Calculated properties

Within HSE06 on r²SCAN+rVV10 geometries, 2H-WSe2 (space group P63/mmc) doped with 2.0×10²¹ cm⁻³ nitrogen occupying 6.25% of the selenium sites (bulk layered host at its undoped r2SCAN+rVV10 lattice constants, regularly spaced neutral dopants, without spin-orbit effects) (remark: not checked against measurements) is found to have a calculated band gap Eg of the undoped host of 1.496 eV.

gaseous In(NMe2)⁺ (doublet, cation of: (dimethylamido)indium) was studied in ωB97X-D3(BJ), where its net Hirshfeld charge on the In atom equals 0.68 e, its Hirshfeld charge of the dimethylamido group equals 0.32 e, its Hirshfeld spin on In equals 0.02 and its spin population (Hirshfeld) on N(CH3)2 equals 0.98.

Within scalar-relativistic r²SCAN, an isolated system of one neutral sodium atom and one neutral indium atom (sign convention: + for a positive In end, state: lowest found) is found to have an electric dipole moment at an internuclear distance of 1.8 Å of -4.35 D, an electric dipole moment at an internuclear distance of 2 Å of -2.28 D, an electric dipole moment at an internuclear distance of 2.2 Å of -2.97 D, an electric dipole moment at an internuclear distance of 2.4 Å of -3.52 D and an electric dipole moment at an internuclear distance of 2.6 Å of -3.93 D.

A zinc divacancy in InGaZnO4 (IGZO) (P2/m, monoclinic) (Ga and Zn ordered in rows, charge -1, spin 1/2, about C1 symmetry, nucleus: In with 6 O at 2.08 to 2.27 Å, 4.67 Å from the atom with the most spin) was studied in hybrid DFT (HSE06) (remark: the isotropic part lacks core polarization), where its principal ¹¹⁵In hyperfine coupling constant of smallest magnitude equals -0.27 MHz, its ¹¹⁵In A-tensor principal component (middle in magnitude) equals -1.79 MHz and its ¹¹⁵In HFC tensor principal value of greatest magnitude equals -1.98 MHz.

Within LAK on r²SCAN geometries, an H atom (of a hydroxyl; nearest O at 1.013 and 1.62 Å; its O has Ga at 1.97 Å (which has 4 O), Zn at 2.00 Å (4 O), Zn at 2.08 Å (4 O)) at interstitial H (charge +1; as a hydroxyl; nearest metals Ga at 2.5 Å, Zn at 2.6 Å, Zn at 2.6 Å, Zn at 2.7 Å and Zn at 2.7 Å) in amorphous oxide with a metal composition of In:Ga:Zn = 1:3:2 (remark: such values missed their lab check, which had only other elements; a learned potential made the glass) is found to have a ²H C_Q of 0.161 MHz and an EFG asymmetry parameter η of 0.04.

Within hybrid DFT (HSE06), a hafnium vacancy in monoclinic hafnia (spin magnetic moments of 0 and 1 μB in charge states -2 and -3, respectively, metastable in charge state -2) (remark: one charge is never the lowest (negative U); one vibration describes it poorly; from an extrapolated curve; such values missed their lab check) is found to have a Huang–Rhys factor in charge state -2, starting from the geometry of charge state -3 of 51.

Within rev-vdW-DF2, a substitutional molybdenum impurity on a host site 2.2 Å below the stepped (211) face of rhodium is found to have a vertical position of Mo above the clean surface's outermost atoms of -2.15 Å, an off-centre displacement of the molybdenum atom of 0.09 Å, a d_min(Mo–Rh) of 2.55 Å, a Bader charge on Mo of 1.01 e and a max. host atom displacement of 0.04 Å.

Within ωB97X-D3(BJ), gaseous Ru(CO)3(PF3)⁺ (doublet, cation of: tricarbonyl(trifluorophosphine)ruthenium) is found to have a largest carbon–ruthenium–phosphorus bond angle of 179 °.